We ran DFT-HSE06 on In on Hf's site in HfO2 (space group Pca21) (charge +1, spin 1, about C1 symmetry, nucleus: O with 2 Hf at 2.03 to 2.14 Å, 1 O at 2.34 Å and 1 In at 2.44 Å, 2.97 Å from the atom with the most spin) (remark: a lower, rearranged state exists; the electron may be partly the host's own) and found that its a_iso(¹⁷O) is -21.2 MHz, its ¹⁷O anisotropic hfi parameter (A∥ − a)/2 is -41.7 MHz, its ¹⁷O quadrupole coupling constant is -9.33 MHz, its electric field gradient asymmetry parameter is 0.30, its local spin population from Voronoi analysis is 0.526 electrons and its spin-up minus spin-down s occupation in the atom's PAW sphere is 0.009 electrons. When F on O's site next to Mg on Al's site in theta-Al2O3 (space group C2/m) (charge +1, spin 1/2, on the O site with 3 Al at a mean 1.83 Å and the Al site with 6 O at a mean 1.93 Å, about C1 symmetry, nucleus: O with 3 Al at 1.77 to 1.87 Å, 2.63 Å from the atom with the most spin) is calculated with DFT-HSE06 (remark: HSE06, which gave the structure, may spread the hole too far), the a_iso(¹⁷O) is -10.4 MHz, the ¹⁷O anisotropic hfi parameter (A∥ − a)/2 is -10.4 MHz, the ¹⁷O quadrupole coupling constant is 3.82 MHz, the electric field gradient asymmetry parameter is 0.38, the local spin population from Voronoi analysis is 0.058 electrons and the spin-up minus spin-down s occupation in the atom's PAW sphere is 0.002 electrons.